DFT results

gas-phase ion-pair formation e⁻ + SeMe(OtBu) → SeMe⁻ + OtBu⁺ (rearranged) + e⁻ by r2SCAN-D4//ωB97X-D3(BJ) (remark: not checked against measurements) => minimum energy thermochemically required for the reaction at 0 K 6.41 eV
vitreous Hf₂Si₂O₅N₂, one He atom, at one cell's bottleneck, in a ring of 2 Hf, 2 Si, 2 N and 2 O atoms, centred 1.84 Å from the nearest atom of the undisturbed glass, closest contact He to O 2.06 Å by rev-vdW-DF2 on r2SCAN+rVV10 geometries (remark: not checked against measurements; a learned potential made the glass) => energy barrier for permeation from the gas phase to the highest saddle point on the most favourable path through the glass 1.67 eV
monoclinic HfO2 (P21/c), La on Hf's site next to W on Hf's site, charge +2, spin 1/2, about C1 symmetry, nucleus: O with 1 O at 2.09 Å and 4 Hf at 2.19 to 2.56 Å, with the most spin by DFT-HSE06 => ¹⁷O isotropic hyperfine coupling constant -73.1 MHz, A_dip(¹⁷O) (A∥ = A_iso + 2A_dip) -82.0 MHz, ¹⁷O quadrupole coupling constant -7.63 MHz, quadrupolar asymmetry parameter η_Q 0.06, local spin population from Voronoi analysis 0.503 electrons, local s-channel spin population (PAW-sphere projection) 0.012 electrons
amorphous mixed oxide of indium, gallium and zinc in the atomic proportions 1:2:1, H atom (neighbours Zn at 1.69 Å (which has 4 O), Ga at 1.88 Å (4 O); nearest O at 2.47 and 2.49 Å) at interstitial H (charge -1; as H on metal; nearest metals Zn at 1.7 Å, Ga at 1.9 Å, Zn at 2.4 Å, Ga at 2.5 Å and In at 3.4 Å) by HSE06 on r2SCAN geometries (remark: such values missed their lab check, which had only other elements; a learned potential made the glass; usually not the lowest form at this charge) => ²H C_Q -0.040 MHz, η_Q 0.89